crystal & case & functional & Al-O Wiberg bond order (bond to the leaving group) & intrinsic atomic orbital charge on the central Al [e] & intrinsic atomic orbital charge on the leaving O [e] \\
\hline
the transition state in the aqueous cleavage of the Al-O bond of Al(OH)2(H2O)-OSi(OH)3 (a cluster model of a silicate of Al) by water (helped by NH3) & 3 further explicit waters, etchant at 1 mol/L, hydrolysis; at this point: Al-O breaks and H transfer & ωB97M-V/SMD//B3LYP-D4 & 0.17 & 1.50 & -0.91 \\